We ran transition-state theory on r²SCAN+rVV10 on the reaction MoCl5 → MoCl5* (between the inhibitors) at a full inhibitor layer of butylamine (bound by BuNH2 → C4H10N* + ½ H2; 6.1 per nm²), less one molecule per cell, on bare W(110) (1.48 nm² cell, gas at 10 Pa) (remark: not checked against measurements; from a constrained structure, not a true saddle; the adsorbed precursor is ionized, so this holds only at about one per cell; the top may be a constrained point on the way into the layer; with estimated vibrations) and found that its log10 of the net rate per site in s⁻¹, ignoring competing reactions (250 °C) is 4.1, its log10 of the net rate per site in s⁻¹, ignoring competing reactions (400 °C) is 4.1 and its log10 of the net rate per site in s⁻¹, ignoring competing reactions (550 °C) is 4.0.

When the reaction MeSH → SMe* + H* (by S-H scission, opening one of the surface's Si-O bonds; MeSH = methanethiol) on a-SiO2 slab with 4.1 surface OH per nm² (at a gas pressure of 10 Pa, in a 1.45 nm² simulation cell) is calculated with transition-state theory on rev-vdW-DF2//r²SCAN+rVV10 (remark: this method missed its lab check on sticking probabilities; a lower path may exist; one patch of a glass that a learned potential made; the product can fall back, so it assumes a further step that takes 1 s; the slab has a lower form; with estimated vibrations), the log10 of the net rate per site in s⁻¹, ignoring competing reactions (150 °C) is -15.1, the log10 of the net rate per site in s⁻¹, ignoring competing reactions (250 °C) is -14.7, the log10 of the net rate per site in s⁻¹, ignoring competing reactions (350 °C) is -14.4 and the log10 of the net rate per site in s⁻¹, ignoring competing reactions (450 °C) is -14.2.

When the reaction EtSH → C2H5S* + H* (EtSH = ethanethiol) on bare Ru(0001) (1.01 nm² cell, gas at 10 Pa) is calculated with transition-state theory on optB88-vdW//r²SCAN+rVV10 (remark: r2SCAN+rVV10 missed its lab check on sticking probabilities), the log10 of the net rate per site in s⁻¹, ignoring competing reactions (150 °C) is 4.5, the log10 of the net rate per site in s⁻¹, ignoring competing reactions (250 °C) is 4.5, the log10 of the net rate per site in s⁻¹, ignoring competing reactions (350 °C) is 4.4 and the log10 of the net rate per site in s⁻¹, ignoring competing reactions (450 °C) is 4.4.

When the reaction [C5H7O2]* + HfCp2Cl2 → Cl* + [C5H7O2]Hf(C5H5)2Cl (HfCp2Cl2 = dichlorobis(cyclopentadienyl)hafnium) at a full inhibitor layer of acetylacetone (enol) (bound by Hacac + NH2* → C5H7O2* + NH3; 3.4 per nm²), less one molecule per cell, on amorphous Si3N4 with 4.3 NH2 and 4.3 NH per nm² (1.16 nm² cell, gas at 10 Pa) is calculated with transition-state theory on ωB97M-V//r²SCAN+rVV10 (remark: not checked against measurements; a higher saddle may lie on the way; a spectator ligand has slipped on or left its metal; from a constrained structure, not a true saddle; its edge-sharing tetrahedra may be unusually reactive; one patch of a glass that a learned potential made; the slab has a lower form; with estimated vibrations), the log10 of the net rate per site in s⁻¹, ignoring competing reactions (150 °C) is -34.3, the log10 of the net rate per site in s⁻¹, ignoring competing reactions (250 °C) is -28.2 and the log10 of the net rate per site in s⁻¹, ignoring competing reactions (350 °C) is -24.1.